Computed values

An Os_C center in cubic diamond (C) (charge -1, spin 1/2, about C3v symmetry, nucleus: C with 4 C at 1.54 to 1.56 Å, 3.08 Å from the atom with the most spin, mean of 3 alike) was studied in DD-PBE0 on HSE06 geometries, where its isotropic ¹³C hyperfine coupling constant equals 13.8 MHz, its ¹³C anisotropic hyperfine parameter b (A∥ = a + 2b) equals 0.53 MHz and its net spin within the atom's Voronoi cell equals 0.006 electrons. Within hybrid DFT (HSE06), the Sc_Si–V_C complex in 4H-SiC (4H polytype, charge 0, spin 1/2, on the hexagonal site of C and the quasi-cubic site of Si, about Cs symmetry, nucleus: C with 4 Si at 1.88 to 1.92 Å and 1 Sc at 2.91 Å, 1.88 Å from the atom with the most spin) is found to have an isotropic ¹³C hyperfine coupling constant of 37.3 MHz, a ¹³C anisotropic hyperfine parameter b (A∥ = a + 2b) of 6.53 MHz, a net spin within the atom's Voronoi cell of 0.069 electrons, an integrated s spin density inside the atomic PAW sphere of 0.006 electrons and a p-projected spin magnetization within the atom's PAW sphere of 0.033 electrons.